{"formula": "ScAg2Al", "sg": "Fm-3m, No. 225", "xc": "DFT-r2SCAN", "√⟨v_F²⟩ [10⁵ m/s]": 6.65, "unscreened plasma frequency along a [eV]": 4.90, "b-axis plasma energy ħω_p [eV]": 4.90, "unscreened plasma frequency along c [eV]": 4.90}
{"formula": "ScHf5Si4", "sg": "Amm2", "xc": "DFT-r2SCAN", "ΔE_f [eV per atom]": -0.81}
{"formula": "LaNiP", "sg": "P63/mmc, No. 194", "xc": "DFT-r2SCAN", "ΔE_f [eV per atom]": -1.26}
{"formula": "Cs2SiS3(001) surface", "sg": "C2/m, No. 12", "xc": "r2SCAN+rVV10", "surface energy per unit area [J m-2]": 0.26}
{"formula": "W3Mo", "sg": "Fm-3m, No. 225", "xc": "r2SCAN, from the Fermi surface", "average plasma frequency [eV]": 7.18}
{"formula": "3C-GeC", "xc": "DFT-r2SCAN", "calculated smallest valence-to-conduction band separation at the same k-point [eV]": 3.76}
{"formula": "GaAlN2", "sg": "P3m1", "xc": "DFT-HSE06", "HSE06 BTE lattice thermal conductivity κ_L in the best-conducting direction at 300 K [W m⁻¹ K⁻¹]": 215.16}
{"formula": "sulvanite-type Cu3TaS4", "sg": "P-43m", "case": "temperature: 300, mass of: Ta, mass: 50.9", "xc": "Boltzmann equation in r2SCAN, with Ta's mass set to 50.9", "Tr(κ_ph)/3 at T = 300 K from the phonon Boltzmann equation at the r2SCAN level, with one atomic species assigned a different mass [W m⁻¹ K⁻¹]": 3.91, "lattice thermal conductivity along the most conductive direction at 300 K (BTE, r2SCAN, atomic mass of one element changed) [W m⁻¹ K⁻¹]": 3.91, "lattice thermal conductivity along the least conductive direction at 300 K (BTE, r2SCAN, one element's atomic mass modified) [W m⁻¹ K⁻¹]": 3.91, "ratio of κ_ph along the most conductive direction to that along the least conductive at 300 K with one element assigned a different mass (Boltzmann transport, r²SCAN meta-GGA)": 1.00, "orientationally averaged lattice thermal conductivity κ_l at 300 K with monoisotopic elements and mass substitution on one species (Peierls–Boltzmann equation, r2SCAN) [W m⁻¹ K⁻¹]": 3.94, "mean fractional linewidth ⟨Γ/ω⟩ at T = 300 K from the phonon BTE (r2SCAN, one element assigned a different mass) [%]": 2.46}
{"formula": "Th2AlH4", "sg": "I4/mcm, No. 140", "xc": "DFT-r2SCAN", "mean atomic volume [Å³/atom]": 13.6}
{"formula": "Cu2MnGeS4", "sg": "Pmn21, No. 31", "xc": "DFT-HSE06", "calculated E_g [eV]": 2.06, "experiment": "band gap 1.9 eV"}
{"formula": "Si2TeS2", "sg": "Cc, No. 9", "xc": "DD-RSH-CAM with spin-orbit coupling", "calculated E_g^dir − E_g (DD-RSH-CAM) [eV]": 0.36}
{"formula": "Ba4Bi3O10", "sg": "I4/mmm, No. 139", "xc": "DFT-r2SCAN", "magnetic moment per atom [μB/atom]": 0.00}